Simulation summary

compound	symmetry	system	method	remark	result
cubic Sc2O3	Ia-3	Fe on Sc's site, on the 8a site with 6 O neighbours at a mean 2.12 Å, in the growth that favours it most, with chemical potentials relative to the elements of -2.59 eV for Fe and -8.01 eV for Sc	r²SCAN with HSE06 band edges	not checked against measurements	defect formation energy of the +2 charge state for EF at the valence band edge -2.24 eV; defect formation energy of the +1 charge state for EF at the valence band edge -1.01 eV; defect formation energy of the 0 charge state for EF at the valence band edge 0.41 eV; defect formation energy of the -1 charge state for EF at the valence band edge 4.05 eV; formation energy (EF = Eg/2) 0.41 eV
monoclinic As2Se3	-	Ir dopant on an As site (IrAs), Wyckoff 4e, CN = 3 (Se), ⟨d⟩ = 2.43 Å, best-case growth for incorporation, μ − μ(element) = -1.54 eV for Ir and -0.34 eV for As	r²SCAN+rVV10 with HSE06 band edges	a lower state may be missing; the defect may not keep this charge in a larger cell; not checked against measurements	defect formation energy of the +3 charge state for EF at the valence band edge 2.67 eV
luzonite Ga0.75Al0.25As	P-43m, cubic	F in an interstitial position (F_i), ordered alloy, at the chemical-potential limit that minimizes the defect formation energy, μ_F = -4.75 eV referenced to the element	r²SCAN with HSE06 band edges	a lower state may be missing; not checked against measurements	defect formation energy of the +1 charge state for EF at the valence band edge 2.47 eV; defect formation energy of the -1 charge state for EF at the valence band edge 2.80 eV; formation energy (EF = Eg/2) 1.96 eV
ZrSiO4	I41/amd	Mo on Zr's site, with the pure elements as reservoirs	HSE	a hybrid suits this metal reservoir poorly; not checked against measurements	defect formation energy of the -2 charge state for EF at the valence band edge 17.08 eV
rhombohedral Bi2Te3	R-3m	N on Te's site, on the 6c site with 3 Bi + 2 Te neighbours at a mean 3.36 Å, in the growth that favours it most, with chemical potentials relative to the elements of -1.03 eV for N and -0.45 eV for Te	r²SCAN+rVV10 with HSE06 band edges + a hydrogenic model with r²SCAN's band mass	not checked against measurements	defect formation energy of the 0 charge state for EF at the valence band edge 3.67 eV
ordered GeSe0.25S0.75	P-1, triclinic	Si dopant on a Se site (SiSe), ordered compound, μi set to the pure elements	HSE	not checked against measurements	defect formation energy of the -2 charge state for EF at the valence band edge 3.94 eV
ordered In0.25Al0.75P	P-43m, cubic	Na dopant on an Al site (NaAl), ordered alloy, at the chemical-potential limit that minimizes the defect formation energy, μ_Na = -0.77 eV and μ_Al = -1.24 eV referenced to the elements	r²SCAN with HSE06 band edges + a polaron self-interaction correction	not checked against measurements	defect formation energy of the -1 charge state for EF at the valence band edge 3.73 eV
rhombohedral BaTiO3	R3m, rhombohedral	S dopant on an O site (SO), under the most favourable growth conditions for the dopant, Δμ_S = -0.4 eV and Δμ_O = -2.46 eV relative to the elemental phases	r²SCAN with HSE06 band edges	not checked against measurements	defect formation energy of the +4 charge state for EF at the valence band edge -3.24 eV; defect formation energy of the +3 charge state for EF at the valence band edge -1.45 eV; defect formation energy of the +2 charge state for EF at the valence band edge -0.60 eV; defect formation energy of the +1 charge state for EF at the valence band edge 1.06 eV; defect formation energy of the 0 charge state for EF at the valence band edge 2.20 eV; formation energy (EF = Eg/2) 2.20 eV
ordered In0.25Al0.75As	P-43m, cubic	Pd dopant on an In site (PdIn), ordered alloy, at the chemical-potential limit that minimizes the defect formation energy, μ_Pd = -0.75 eV and μ_In = -0.64 eV referenced to the elements	r²SCAN with HSE06 band edges	not checked against measurements	defect formation energy of the +2 charge state for EF at the valence band edge 1.79 eV; defect formation energy of the +1 charge state for EF at the valence band edge 1.84 eV; defect formation energy of the 0 charge state for EF at the valence band edge 2.25 eV; defect formation energy of the -1 charge state for EF at the valence band edge 3.20 eV; defect formation energy of the -2 charge state for EF at the valence band edge 4.86 eV; formation energy (EF = Eg/2) 2.12 eV
Si2CN4	Aea2	Sc on Si's site, with chemical potentials relative to the elements of -4.75 eV for Sc and -2.98 eV for Si	r²SCAN with HSE06 band edges + a polaron self-interaction correction	the host itself is unstable; the chemical potentials are unsure; not converged with the cell's size; not checked against measurements	defect formation energy of the 0 charge state for EF at the valence band edge 2.88 eV
ferroelectric LiTaO3	R3c	Pd on Ta's site, with the pure elements as reservoirs	HSE	a hybrid suits this metal reservoir poorly; not checked against measurements	defect formation energy of the -2 charge state for EF at the valence band edge 16.04 eV; defect formation energy of the -3 charge state for EF at the valence band edge 19.34 eV; defect formation energy of the -4 charge state for EF at the valence band edge 24.16 eV
B-Ta2O5	-	Se dopant on an O site (SeO), Wyckoff position 8f, coordinated by 2 Ta at 1.92 Å on average, all Δμ = 0	HSE	not checked against measurements	defect formation energy of the +2 charge state for EF at the valence band edge 0.22 eV
MgZn7Se8	F-43m	Si on Se's site, an ordered alloy, on the 16e site with 4 Zn neighbours at a mean 2.47 Å, in the growth that favours it most, with chemical potentials relative to the elements of 0 eV for Si and -1.7 eV for Se	r²SCAN with HSE06 band edges	an unsure finite-size correction; not checked against measurements	defect formation energy of the +4 charge state for EF at the valence band edge 0.88 eV
monoclinic HfO2	P2_1/c, monoclinic	Ir dopant on a Hf site (IrHf), under the most favourable growth conditions for the dopant, Δμ_Ir = -0.66 eV and Δμ_Hf = -9.21 eV relative to the elemental phases	r²SCAN with HSE06 band edges	an unsure finite-size correction; not checked against measurements	defect formation energy of the -4 charge state for EF at the valence band edge 18.94 eV; defect formation energy of the -5 charge state for EF at the valence band edge 23.43 eV
GaP	-	Ir dopant on a Ga site (IrGa), atoms exchanged with reservoirs of the pure elements	HSE	a hybrid suits this metal reservoir poorly; not checked against measurements	defect formation energy of the -2 charge state for EF at the valence band edge 4.85 eV
B-Nb2O5	C2/c	interstitial Pt, in the growth that favours it most, with chemical potentials relative to the elements of 0 eV for Pt	r²SCAN with HSE06 band edges	a lower state may be missing; an unsure finite-size correction; not checked against measurements	defect formation energy of the +6 charge state for EF at the valence band edge -8.70 eV; defect formation energy of the +5 charge state for EF at the valence band edge -8.22 eV; defect formation energy of the +4 charge state for EF at the valence band edge -7.54 eV; formation energy (EF = Eg/2) 0.58 eV
γ-InSe	-	Pt in an interstitial position (Pt_i), at the chemical-potential limit giving the lowest formation energy, Δμ(Pt) = -0.62 eV (elemental reference)	r²SCAN+rVV10 with HSE06 band edges	a lower state may be missing; the defect may not keep this charge in a larger cell; not checked against measurements	defect formation energy of the +2 charge state for EF at the valence band edge 1.29 eV
ordered Mg0.25Zn0.75Se	P-43m, cubic	Ir dopant on a Mg site (IrMg), ordered alloy, at the chemical-potential limit that minimizes the defect formation energy, μ_Ir = 0 eV and μ_Mg = -2.32 eV referenced to the elements	r²SCAN with HSE06 band edges	not checked against measurements	defect formation energy of the +2 charge state for EF at the valence band edge 0.96 eV; defect formation energy of the +1 charge state for EF at the valence band edge 1.41 eV; defect formation energy of the 0 charge state for EF at the valence band edge 2.38 eV; defect formation energy of the -1 charge state for EF at the valence band edge 4.70 eV; defect formation energy of the -2 charge state for EF at the valence band edge 7.48 eV; formation energy (EF = Eg/2) 2.38 eV
alpha-As2Te3	-	Ag in an interstitial position (Ag_i), at the chemical-potential limit giving the lowest formation energy, Δμ(Ag) = -0.12 eV (elemental reference)	r²SCAN+rVV10 with HSE06 band edges	a lower state may be missing; not checked against measurements	defect formation energy of the +1 charge state for EF at the valence band edge 0.21 eV; formation energy (EF = Eg/2) 0.59 eV
ordered ZnSe0.25S0.75	P-43m, cubic	Nb dopant on a Zn site (NbZn), ordered alloy, at the chemical-potential limit that minimizes the defect formation energy, μ_Nb = -0.54 eV and μ_Zn = -0.09 eV referenced to the elements	r²SCAN with HSE06 band edges	not checked against measurements	defect formation energy of the +2 charge state for EF at the valence band edge -0.41 eV; defect formation energy of the +1 charge state for EF at the valence band edge 0.34 eV; defect formation energy of the 0 charge state for EF at the valence band edge 2.87 eV; defect formation energy of the -1 charge state for EF at the valence band edge 5.91 eV; defect formation energy of the -2 charge state for EF at the valence band edge 9.20 eV; formation energy (EF = Eg/2) 1.86 eV
Bi3SbTe6	R-3m, rhombohedral	O dopant on a Te site (OTe), ordered alloy, 6c, Bi×3 at 3.07 Å on average, optimal growth conditions for the defect, Δμ_O = -2.2 eV, Δμ_Te = 0 eV (elemental reference)	r²SCAN+rVV10 with HSE06 band edges	the defect may not keep this charge in a larger cell; not checked against measurements	defect formation energy of the -1 charge state for EF at the valence band edge 2.47 eV
ordered Ga0.25Al0.75P	P-43m, cubic	Sc dopant on a Ga site (ScGa), ordered alloy, at the chemical-potential limit that minimizes the defect formation energy, μ_Sc = -3.39 eV and μ_Ga = -1.05 eV referenced to the elements	r²SCAN with HSE06 band edges	not checked against measurements	defect formation energy of the 0 charge state for EF at the valence band edge 1.61 eV; formation energy (EF = Eg/2) 1.61 eV
ordered In0.5Al0.5P	P-4m2, tetragonal	Pd dopant on an Al site (PdAl), under the most favourable growth conditions for the dopant, Δμ_Pd = -0.79 eV and Δμ_Al = -1.14 eV relative to the elemental phases	r²SCAN with HSE06 band edges	not checked against measurements	defect formation energy of the +3 charge state for EF at the valence band edge 2.26 eV; defect formation energy of the +2 charge state for EF at the valence band edge 1.81 eV; defect formation energy of the +1 charge state for EF at the valence band edge 1.75 eV; defect formation energy of the 0 charge state for EF at the valence band edge 2.16 eV; defect formation energy of the -1 charge state for EF at the valence band edge 3.06 eV; defect formation energy of the -2 charge state for EF at the valence band edge 4.71 eV
BiSbTe3	P2/m, monoclinic	N dopant on a Te site (NTe), ordered alloy, Wyckoff 2n, coordinated by 1 Sb and 2 Bi at an average distance of 3.04 Å, most favourable growth limit, chemical potentials relative to the elemental phases of -1.03 eV (N) and -0.22 eV (Te)	r²SCAN+rVV10 with HSE06 band edges + a hydrogenic model with r²SCAN's band mass	an unsure finite-size correction; not checked against measurements	defect formation energy of the 0 charge state for EF at the valence band edge 3.42 eV
MgZnSe2	P-4m2	Y on Zn's site, an ordered alloy, in the growth that favours it most, with chemical potentials relative to the elements of -3 eV for Y and 0 eV for Zn	r²SCAN+rVV10 with HSE06 band edges	not checked against measurements	defect formation energy of the +1 charge state for EF at the valence band edge -0.69 eV; defect formation energy of the -1 charge state for EF at the valence band edge 5.21 eV; formation energy (EF = Eg/2) 0.78 eV